First-principles data

Within r2SCAN+SOC, a (110)-oriented B2 LiTl surface (21.7 Å thick film) (remark: doubtful) is found to have a D(E) averaged from about 0.2 eV below to about 0.2 eV above EF of 0.271 states/eV per atom.
Within SevenNet-0 (machine-learned potential), tetragonal ZrNbGa (space group I4/mmm) is found to have an average volume per atom of 19.3 Å^3/atom.
a (110)-oriented orthorhombic La3InGe surface (space group Fmmm) (5.8 Å thick film) was studied in HISS (remark: doubtful: it includes the strain energy of another functional's geometry), where its surface energy per unit area equals 1.06 J m⁻².
Within r²SCAN, a neutral Ge-site vacancy in orthorhombic Ba2Rh5Ge4 (space group Fmmm) (supercell of 33 atoms) is found to have a D(E) averaged from about 0.4 eV below to about 0.4 eV above EF of 0.370 states/eV per atom.
Within SevenNet-0 (machine-learned potential), rhombohedral Co2Ni2Cu3 (space group R-3m) is found to have a Voigt–Reuss–Hill shear modulus of 52.01 GPa, a Hill Young's modulus EH of 142.9 GPa, a C11 of 292.6 GPa, a C12 of 166.8 GPa, a C13 of 125.1 GPa and a C33 of 279.8 GPa.
Within GGA-PBEsol, a (001)-oriented cubic WPd12 surface (space group Im-3) (3.7 Å thick film) is found to have a surface energy per unit area of 2.04 J m⁻².
monoclinic Ga2S3 (space group Cc) was studied in GGA-PBEsol, where its median energy of optical excitations equals 5.745 eV.
The (001) surface of Ti2As (space group I4/mmm) (14.1 Å film) was studied in GGA-PBEsol, where its work function Φ equals 3.25 eV.
a (110)-oriented tetragonal ScFeAl2 surface (space group P4/mmm) (6.2 Å thick film) was studied in r2SCAN+rVV10, where its D(E) averaged from about 0.2 eV below to about 0.2 eV above EF equals 0.629 states/eV per atom and its largest local spin magnetic moment μ_spin equals 2.620 μB.
Within HSE, S at the Se position (site 7 of 7) in rhombohedral Mg3Zn4Se7 (space group R3m) (on 1 of 21 sublattice sites) is found to have a ΔE_sub of -0.35 eV.
Within HSE, a neutral Ge vacancy (5-fold site) in Ba2Ag4SnGe3 (space group P-4m2) (30-atom cell) is found to have a D(E) averaged from about 0.4 eV below to about 0.4 eV above EF of 0.382 states/eV per atom.
monoclinic MgPd7Sb2As2 (space group C2/m) was studied in r²SCAN, where its D(E) averaged from about 0.4 eV below to about 0.4 eV above EF equals 0.415 states/eV per atom.
Within AM05, monoclinic W2Ni3IrCo2 (space group Pm) (remark: doubtful: it includes the strain energy of another functional's geometry) is found to have a formation energy per atom of -0.14 eV atom⁻¹.
Within HSE, a (11-20)-oriented rhombohedral Pd3AuSn6 surface (space group R-3m) (4.4 Å thick film) is found to have a calculated E_gap of 0.00 eV.
Within HSE, a (100)-oriented orthorhombic ordered Mg0.5Zn0.5Se surface (space group Pmn21) (8.2 Å thick film) is found to have a surface energy per unit area of 0.41 J m⁻².
A neutral Cu-on-S antisite in CuS2 (space group Pa-3) (24-atom cell, S-rich) was studied in GGA-PBEsol, where its E_f equals 1.86 eV.
Within MACE-MPA-0+D3(BJ) (machine-learned potential), monoclinic Ge3AsP2 (space group C2/m) is found to have a wavenumber of the lowest-lying optical phonon at the Brillouin zone centre (negative if imaginary) of 60.82 cm^-1.
monoclinic Sn2SSe2Te (space group C2/m) was studied in r2SCAN+D3(BJ)-ATM+SOC, where its calculated E_gap (HOMO-LUMO) equals 0.118 eV.
Within r2SCAN+SOC, tetragonal TaNb2C3 (space group P4/nmm) is found to have a D(E) averaged from about 0.4 eV below to about 0.4 eV above EF of 0.320 states/eV per atom.
A neutral Ag-site vacancy (site 3 of 3) in monoclinic Ag5Al3 (space group C2/m) (supercell size: 24 atoms, chemical potential limit: Ag-rich) was studied in GGA-PBEsol, where its E_f equals 0.78 eV.
a (110)-oriented tetragonal MnFe4Ni5 surface (space group P4/m) (11.7 Å thick film) was studied in GGA-PBEsol, where its magnetic moment equals 1.67 μB per atom.
Within r2SCAN+rVV10, CoTeBr (space group Pmmn) is found to have a unit-cell parameter a of 3.613 Å, a unit-cell edge length b of 5.123 Å, a unit cell dimension c of 7.486 Å, a mass density of 6.385 g/cm³, a mean NN distance of 2.452 Å and a mean interlayer distance of 7.486 Å.
Within GGA-PBEsol, orthorhombic Ca2RuIrSn4 (space group Amm2) is found to have a D(E) averaged from about 0.4 eV below to about 0.4 eV above EF of 0.464 states/eV per atom.
The (100) surface of SrMgAu5 (space group I-4m2) (3.6 Å film) was studied in HSE12, where its calculated E_gap equals 0.00 eV.